Formula	Space group	Case	Theory	Result
ordered WTe0.5SeS0.5	P3m1	-	r²SCAN	r2SCAN Eg w/o SOC 0.00 eV
Pb2Bi2NiTi3O12	P1	-	r2SCAN+U	antiferromagnetic ordering temperature 1.0 K; mean-field ordering temperature 6.4 K; Curie–Weiss θ -6.4 K; magnon bandwidth 1.7 meV; speed of the fastest magnons 1.5 km s⁻¹
CuMn2O6	P-31m	-	r2SCAN+U+rVV10	energy offset ΔE to the next same-spin valence band 0.44 eV
Ca3Ag2Ge3	Cmcm	-	r²SCAN	interband part of Im ε(ω) at a photon energy of 0.5 eV 21; interband part of Im ε(ω) at a photon energy of 0.75 eV 25; interband part of Im ε(ω) at a photon energy of 1 eV 15; interband part of Im ε(ω) at a photon energy of 1.25 eV 10; interband part of Im ε(ω) at a photon energy of 1.5 eV 12; interband part of Im ε(ω) at a photon energy of 2 eV 18
Li4AlTcO6	C2	-	r²SCAN	mean atoms-in-molecules (AIM) charge on Li 0.90 e; mean atoms-in-molecules (AIM) charge on Al 2.58 e; mean atoms-in-molecules (AIM) charge on Tc 2.29 e; mean atoms-in-molecules (AIM) charge on O -1.41 e
Y6Au5Ga	Immm	-	r²SCAN	energy width ΔE of the hyperbolic window 0.00 eV; mean imaginary dielectric constant ε₂ due to interband transitions at wavelengths of 800 to 2500 nm 29
Y2Cu2O5	C2/m	-	r2SCAN+U	closest Cu–O contact distance 1.88 Å; closest Y–O contact distance 2.26 Å
Mg6In5	Cmmm	-	r²SCAN	In 5s PDOS per atom integrated over occupied states 1.5; band center ε_5s − EF of occupied In states -5.47 eV; In 5p PDOS per atom integrated over occupied states 2.9; band center ε_5p − EF of occupied In states -2.83 eV
dimanganese diphosphate (Mn2P2O7)	P21/c	-	r2SCAN+U	C44 61.8 GPa; C55 72.8 GPa; C66 69.0 GPa; C15 4.4 GPa; C25 0.7 GPa; C35 21.1 GPa
Li2SmHoTe4	P2/m	-	r2SCAN+rVV10	closest Li–Te contact distance 3.01 Å; closest Ho–Te contact distance 3.06 Å; closest Sm–Te contact distance 3.11 Å
Rh3PtZn4	P4/mmm	-	r²SCAN	E_form -0.50 eV/atom
Sr3PtIn	C2/m	-	r²SCAN	E_form -0.59 eV/atom
K3UV2Se6	C2/m	-	r2SCAN+rVV10	fully spin-polarised energy range at the top of the valence band 1.09 eV; energy separation between the spin-up and spin-down conduction band minima 0.75 eV
Mg2MnB6	Pbam	-	r²SCAN	worst-axis ρ0λ 640 ×10⁻¹⁶ Ω m²
Na3Li2IO6	C2/m	-	r²SCAN	conduction-band effective mass 0.56 m_0
NaV3Cl8	R-3m	-	r2SCAN+U+rVV10	ωp 0.39 eV; vF,rms 0.87 ×10⁵ m/s; ρ0λ product 303 ×10⁻¹⁶ Ω m²; minimum unscreened plasma frequency 0.30 eV; largest principal value of ωp 0.43 eV; resistivity × MFP along the best axis 264 ×10⁻¹⁶ Ω m²
V5Mo7	C2/m	-	r²SCAN	calculated band gap 0.00 eV
MgCu5	Cmmm	-	r²SCAN	calculated band gap 0.00 eV
LaCo2C2	I4/mmm	-	r²SCAN	volume-specific absorption cross-section σ_abs/V of a small sphere in H₂O (400–700 nm) 18 μm²/μm³; volume-specific absorption cross-section σ_abs/V of a small sphere in H₂O (700–1350 nm) 6.1 μm²/μm³
C24H38Si2	P-1	-	r2SCAN+rVV10	C24 5.4 GPa; C25 1.3 GPa; C26 -0.7 GPa; C34 1.8 GPa; C35 5.1 GPa; C36 0.1 GPa
Zn(NH3)2Cl2	Ima2	-	HSE06	calculated minimum vertical gap between the valence and conduction bands 5.90 eV; calculated fundamental gap including spin–orbit effects 5.90 eV
MgRu2O6	P321	-	r²SCAN	mean Bader basin volume V_Bader of Mg 4.3 Å^3; mean Bader basin volume V_Bader of Ru 9.9 Å^3; mean Bader basin volume V_Bader of O 11.2 Å^3
Cu6GaSn	Pmm2	-	r²SCAN	N(EF) 0.28 per eV per atom
TiNb2	I4/mmm	-	r²SCAN	ωp 5.96 eV; vF,rms 3.54 ×10⁵ m/s; ρ0λ product 5.33 ×10⁻¹⁶ Ω m²; minimum unscreened plasma frequency 4.82 eV; largest principal value of ωp 6.46 eV; resistivity × MFP along the best axis 4.62 ×10⁻¹⁶ Ω m²
CaIrSn5	P4/mmm	-	r²SCAN	electric field gradient Vzz at Ca 1.32 ×10²¹ V/m²; asymmetry parameter η of the Ca EFG tensor 0.00; Ca NQCC (absolute value) 1.31 MHz; highest pure quadrupole resonance frequency of calcium 0.280 MHz
Na3ZrV2Se6	C2/m	-	r²SCAN	closest V–Se contact distance 2.62 Å; closest Zr–Se contact distance 2.68 Å; closest Na–Se contact distance 2.93 Å
C15H15Cl2N5OPd	P-1	-	r2SCAN+rVV10	N 2p PDOS per atom integrated over occupied states 3.4; centroid of the occupied N 2p PDOS (E_VBM = 0) -4.52 eV; H 1s PDOS per atom integrated over occupied states 0.6; centroid of the occupied H 1s PDOS (E_VBM = 0) -5.67 eV; Cl 3p PDOS per atom integrated over occupied states 5.5; centroid of the occupied Cl 3p PDOS (E_VBM = 0) -1.59 eV
CaRuRhB2	I-4m2	99Ru Mössbauer spectrum	r²SCAN	isomer shift (IS) at the Ru site relative to Ru metal -0.15 mm/s; Ru quadrupole interaction eQV_zz 0.99 mm/s; electric field gradient Vzz at Ru 12.7 ×10²¹ V/m²; asymmetry parameter η of the Ru EFG tensor 0.00
CaYPtCu	Amm2	-	r²SCAN	L* (CIELAB colour) 77; CIELAB red-green coordinate a* 4; CIE b* 4; C*ab 6
Na4In3NpS8	R-3m	-	r²SCAN	unsigned on-site spin magnetic moment (Np, w/ SOC) 3.35 μ_B; net spin magnetisation including spin-orbit coupling 3.71 μB per formula unit
C10H11Cl4CuN3	P-1	-	r2SCAN+rVV10	electric field gradient Vzz at Cu -11.3 ×10²¹ V/m²; asymmetry parameter η of the Cu EFG tensor 0.07; Cu NQCC (absolute value) 59.9 MHz; highest pure quadrupole resonance frequency of copper 30.0 MHz
K2NaIrH6	Fm-3m	-	r²SCAN	conduction-band effective mass 0.51 m_0